DFT results

| formula | space group | case | method | remark | result | experiment |
|---|---|---|---|---|---|---|
| Lu3IrO7(100) | P2_1/m, monoclinic | terminated by a half-occupied layer of O, with O beneath and, on the other side, terminated by a half-occupied layer of O, with 3 O beneath | r2SCAN meta-GGA | - | average surface energy of the two slab faces 1.17 J/m2; average isotropic surface stress (positive = tensile) 2.6 N/m | - |
| ZnSe | - | interstitial Mn diffusion, zinc-blende, charge state +2, unpaired electrons: 5 | RPA+ on r2SCAN's orbitals | this method missed its lab check | migration energy barrier for 3D percolation 0.75 eV | - |
| C6H5K2NaO7 | P-1 | H vacancy, site 2i at 0.28 0.7 0.89, in equilibrium with the phases into which the crystal would decompose | r2SCAN+rVV10 with HSE06 band edges | further charges may be stable | ΔHf (EF = E_VBM + Eg/2) 1.57 eV | - |
| cubic GaAs | - | complex formed by a vacancy on the Ga sublattice and a Be atom occupying a Ga lattice site | HSE06 hybrid DFT | Be_Ga–v_Ga can rearrange into a lower defect; shallow levels aren't counted | lower limit of the stable charge-state range -4 e | - |
| melilite-type Ba2MgSi2O7(100) | - | O-terminated, with Ba beneath, from the bulk band edges | r2SCAN meta-GGA | - | VBM depth below vacuum 6.7 eV | - |
| spinel ZnGa2O4 | - | Zn-on-Ga antisite, Δμ at the growth limit of lowest defect ΔHf | r2SCAN with HSE06 band edges | further charges may be stable | E_f(q = 0, EF = E_VBM) 1.41 eV; E_f(q = -1, EF = E_VBM) 3.12 eV | - |
| Nd2Ta2O7Cl2 | C2/m | (010) surface, ending in Nd2Ta2O7Cl2 over Nd2Ta2O7Cl2 | r2SCAN meta-GGA | - | vertical relaxation of surface neodymium (negative towards the centre of the slab) -0.13 Å; vertical relaxation of surface tantalum (negative towards the centre of the slab) -0.12 Å; vertical relaxation of surface chlorine (negative towards the centre of the slab) 0.33 Å | - |
| cinnabar-type HgTe(11-20) | - | terminated by Hg (out of 3 Hg), with 2 Te and 3 Hg beneath, from the bulk band edges | r2SCAN+rVV10 | - | VBM depth below vacuum 4.9 eV | HgTe (F-43m): ionisation energy 5.5 eV (photoelectric threshold) |
| ZnInGaO4 | R3m, rhombohedral | K atom occupying a Zn lattice site | r2SCAN with HSE06 band edges | further charges may be stable | number of unpaired spins in charge state 0 1; number of unpaired spins in charge state -1 0.00 | - |
| Ga2Si2O7 | P2_1/c, monoclinic | P atom occupying a Si lattice site | DD-RSH-CAM | - | trap level Et − Ev (+1/-1) 7.35 eV; trap depth Ec − Et (+1/-1) 0.68 eV | - |
| Pb0.636Zn0.364S | Fm-3m, cubic | random solid solution | r2SCAN+rVV10 | The cell didn't keep the structure that is given, since its atoms moved up to 1.4 Å from their sites, so its values are those of a distorted form | mean Pb–S bond distance in the given structure 3.02 Å; mean Zn–S bond distance in the given structure 2.83 Å | - |
| 3R-NbS2 | - | neutral vacancy on the Nb sublattice, Nb-rich growth conditions | r2SCAN+rVV10 | - | unrelaxed formation energy E_f 6.90 eV; total moment difference (final − initial) 1 Bohr magnetons | - |
| rock-salt CdS | Fm-3m | S vacancy, in the growth that favours it most | r2SCAN with HSE06 band edges | further charges may be stable | ΔHf (EF = E_VBM + Eg/2) -0.45 eV | - |
| TaV3Se8 | R-3m, rhombohedral | - | r2SCAN+rVV10 | - | energy per unit area required to peel a layer from the bulk 21.0 meV/Å^2; E_exf 72 meV/atom; exfoliation energy relative to a lower-energy bulk stacking 23.1 meV/Å^2; N(EF) of the monolayer 0.35 per eV per atom; monolayer work function 5.30 eV | - |
| CdGa4Sb4Se | R3m, rhombohedral | Tb atom occupying a Cd lattice site, Δμ at the growth limit of lowest defect ΔHf | r2SCAN+rVV10 with HSE06 band edges | - | ΔHf (EF = E_VBM + Eg/2) 1.84 eV | - |
| Ga3AlP4 | I-42m, tetragonal | vacancy on the Al sublattice | r2SCAN with HSE06 band edges | further charges may be stable | PL FWHM (300 K, electron capture, initial charge -1) 0.22 eV | - |
| Ba4Bi2O | I4mm | (110) surface, ending in half a plane of Ba over Ba2Bi2O, from the bulk band edges | r2SCAN+rVV10 | - | electron affinity χ 1.4 eV | - |
| hafnon (HfSiO4) | - | complex formed by an interstitial H atom and a P atom occupying a Si lattice site | PBE0 | - | trap level Et − Ev (+2/0) 4.63 eV; trap level Et − Ev (0/-2) 6.40 eV | - |
| Sn0.756Ca0.244Te | Fm-3m | random alloy | r2SCAN+rVV10 | - | alloy formation energy relative to the end members 23.7 meV/atom; mixing enthalpy interaction parameter 0.256 eV per shared site; theoretical density 5.88 g cm⁻³; excess volume over the linear Vegard interpolation between end members 1.0 % | - |
| Cu2Mn3O8 | C2/m | (31-1) surface, ending in O over MnO2 | r2SCAN+U | - | site-projected magnetic moment of the outermost Mn atoms 2.54 Bohr magnetons; site-projected magnetic moment of the outermost Cu atoms 0.63 Bohr magnetons | - |
| K4Er3ScO8 | R-3m, rhombohedral | - | r2SCAN meta-GGA | - | E_hull 11 meV/atom; theoretical density 5.72 g cm⁻³ | - |
| SrZn2O3 | Immm, orthorhombic | Li atom occupying a Zn lattice site | r2SCAN with HSE06 band edges | further charges may be stable | trap level Et − Ev (+1/-1) 0.09 eV; trap depth Ec − Et (+1/-1) 2.89 eV | - |
| monoclinic SrAl2O4 | - | Cl atom occupying an O lattice site, 2a site at x = 0.34, y = 0.5, z = 0.33, growth conditions giving the lowest defect formation energy | r2SCAN with HSE06 band edges | - | E_f(q = +1, EF = E_VBM) -1.80 eV; E_f(q = 0, EF = E_VBM) 3.85 eV; E_f(q = -1, EF = E_VBM) 8.32 eV | - |
| Cr3Si-type Mo3Sn(111) | - | terminated by a half-occupied layer of Sn, with 3 Mo beneath | r2SCAN meta-GGA | - | surface energy γ 2.6 J/m2 | - |
| hexagonal La2O3 | - | C atom occupying an O lattice site | HSE06 hybrid DFT | the host may rearrange around C_O(+2) | metastable trap level Et − Ev (+3/+2) 2.59 eV; metastable trap depth Ec − Et (+3/+2) 2.72 eV; metastable trap level Et − Ev (+2/+1) 3.01 eV; metastable trap depth Ec − Et (+2/+1) 2.29 eV | - |
| Bi6TeO12 | R-3 | C on O's site, site 18f at 0.04 0.17 0.88 | r2SCAN+rVV10 with HSE06 band edges | further charges may be stable | zero-phonon line (ZPL) for electron capture at q = -1 1.93 eV; dFC (electron capture, initial charge state -1) 1.82 eV | - |
| τ-boride Nb2Co21B6(110) | - | Co-terminated, with 4 Co beneath and, on the other side, Nb2Co7B2-terminated, with Co beneath | r2SCAN meta-GGA | - | average surface energy of the two slab faces 2.85 J/m2; average isotropic surface stress (positive = tensile) 2.2 N/m | - |
| BaAg2O2 | I4_1/amd, tetragonal | vacancy on the O sublattice | HSE06 hybrid DFT | further charges may be stable | trap level Et − Ev (+2/+1) 0.35 eV; trap depth Ec − Et (+2/+1) 2.71 eV; trap level Et − Ev (+1/0) 1.09 eV; trap depth Ec − Et (+1/0) 1.97 eV; trap level Et − Ev (0/-2) 3.01 eV; trap depth Ec − Et (0/-2) 0.05 eV | - |
| wurtzstannite Cu2HgGeS4 | - | Sb atom occupying a Ge lattice site | r2SCAN with HSE06 band edges | - | number of unpaired spins in charge state +1 0.00; number of unpaired spins in charge state 0 1 | - |
| GaPSeS3 | P1, triclinic | N atom occupying a S lattice site, site at 0.36 0.86 0.26, multiplicity 1, Wyckoff letter a | r2SCAN with HSE06 band edges | further charges may be stable | trap level Et − Ev (0/-1) 0.92 eV; trap depth Ec − Et (0/-1) 2.22 eV | - |
| DyNi2B2(310) | C2/c, monoclinic | NiB2-terminated, with Dy beneath | r2SCAN meta-GGA | - | scalar surface stress ½ Tr f (positive if tensile) 2.2 N/m | - |
| LaYV2O8 | I-4m2 | (100) surface, ending in 2 O over LaYV2O4 | r2SCAN meta-GGA | - | surface energy γ 0.6 J/m2 | - |